Computed values

When a free-standing 2D crystal of HfPtS₂Te₂ is calculated with DFT-PBEsol, the density of states within about 0.2 eV of the Fermi energy is 0.305 states/eV per atom.

We ran DFT-PBE on the barium chromium manganese oxide Ba₂CrMnO₆ (P3̄m1) (under biaxial strain of +2% in the (0001) plane) and found that its density of states within about 0.2 eV of the Fermi energy is 0.470 states/eV per atom, its spin polarization near E_F is 79.16 %, its largest local spin magnetic moment μ_spin is 2.229 μB, its strain-induced change in total energy is 6.158 meV per atom and its ⟨σ_∥⟩ (tension positive) is 3.603 GPa.

When the lithium gold antimonide LiAuSb (P4/nmm) is calculated with DFT-PBEsol, the density of states within about 0.2 eV of the Fermi energy is 0.474 states/eV per atom.

When the vanadium platinum selenide VPtSe₄ (P2/m) is calculated with DFT (LDA), the density of states within about 0.2 eV of the Fermi energy is 0.535 states/eV per atom, the spin polarization near E_F is 59.52 % and the largest local spin magnetic moment μ_spin is 1.172 μB.

We ran revPBE on Fe₃Co intermetallic (Pm3̄m) (fixed Fe₃Pt cell) and found that its density of states within about 0.2 eV of the Fermi energy is 1.323 states/eV per atom, its spin polarization near E_F is -77.41 % and its largest local spin magnetic moment μ_spin is 2.802 μB.

We ran DFT (LDA) on Fe₃CoMnNi intermetallic (P4mm) and found that its density of states within about 0.2 eV of the Fermi energy is 1.558 states/eV per atom, its spin polarization near E_F is 3.23 % and its largest local spin magnetic moment μ_spin is 1.529 μB.

We ran revPBE on L10 PtZn ((001) biaxial strain, ε_∥ = +1%, ε_⊥ = 0) and found that its density of states within about 0.2 eV of the Fermi energy is 0.219 states/eV per atom and its mean magnitude of the group velocity on the Fermi surface is 11.03 10⁵ m/s.

When Mn3NiN (Pm-3m) is calculated with DFT-r2SCAN, the density of states within about 0.2 eV of the Fermi energy is 0.607 states/eV per atom, the spin polarization near E_F is 22.87 % and the largest local spin magnetic moment μ_spin is 3.112 μB.

When PbSiSb₂ (R3m) is calculated with PBE+D3(BJ), the density of states within about 0.2 eV of the Fermi energy is 0.308 states/eV per atom and the mean magnitude of the group velocity on the Fermi surface is 5.367 10⁵ m/s.

We ran DFT (LDA) on WMo intermetallic (Cmmm) and found that its density of states within about 0.2 eV of the Fermi energy is 0.539 states/eV per atom and its mean magnitude of the group velocity on the Fermi surface is 8.129 10⁵ m/s.

When L12 MnPd3 (Pm-3m) is calculated with DFT (LDA), the density of states within about 0.2 eV of the Fermi energy is 1.123 states/eV per atom, the mean magnitude of the group velocity on the Fermi surface is 2.829 10⁵ m/s, the spin polarization near E_F is 13.62 % and the largest local spin magnetic moment μ_spin is 3.608 μB. In the lab, MnPd3 (tetragonal, I4/mmm) shows an ordered moment of 4.1 μB (for Mn, 77 K).

When MnZn intermetallic (Pm3̄m) is calculated with WC, the density of states within about 0.2 eV of the Fermi energy is 0.515 states/eV per atom, the mean magnitude of the group velocity on the Fermi surface is 2.827 10⁵ m/s, the spin polarization near E_F is -43.84 % and the largest local spin magnetic moment μ_spin is 2.767 μB. In the lab, Mn0.50Zn0.50 (alloy, β1, CsCl type, Pm-3m) shows an ordered moment of 3.4 μB (for Mn, canted, total Mn moment, neutron diffraction).